Calculated properties

When KZr2SbSe6 (space group P-31m) (temperature: 600, bands: hse06, doping: 21) is calculated with Boltzmann transport at a constant relaxation time (r²SCAN's bands fitted to HSE06's, with spin-orbit coupling), the thermopower at 600 K for hole doping of 10²¹ cm⁻³ within the constant scattering time approximation is 95 μV K⁻¹, the conductivity mass for p-type doping of 10²¹ cm⁻³ at 600 K is 1.05 m_0, the Nv*K* at 600 K for a hole density of 10²¹ cm⁻³ is 2.1, the (S²σ)_max for hole doping (CRTA, τ = 10 fs, T = 600 K) is 36.5 μW/(cm K²), the p-type PF_max (best axis, 600 K, τ = 10 fs) is 54.7 μW/(cm K²) and the best-to-worst-axis S²σ ratio at 600 K, at the hole concentration that maximizes the best-axis S²σ is 93.8.
We ran Boltzmann transport at a constant relaxation time (r²SCAN's bands fitted to HSE06's, with spin-orbit coupling) on Co₅Ta₂Hf₃Li₃Ge₅ (space group R3m) (temperature: 600, bands: hse06, doping: 21) and found that its thermopower at 600 K for hole doping of 10²¹ cm⁻³ within the constant scattering time approximation is 169 μV K⁻¹, its conductivity mass for p-type doping of 10²¹ cm⁻³ at 600 K is 2.14 m_0, its Nv*K* at 600 K for a hole density of 10²¹ cm⁻³ is 2.2, its (S²σ)_max for hole doping (CRTA, τ = 10 fs, T = 600 K) is 37.8 μW/(cm K²), its p-type PF_max (best axis, 600 K, τ = 10 fs) is 49.7 μW/(cm K²) and its best-to-worst-axis S²σ ratio at 600 K, at the hole concentration that maximizes the best-axis S²σ is 3.3.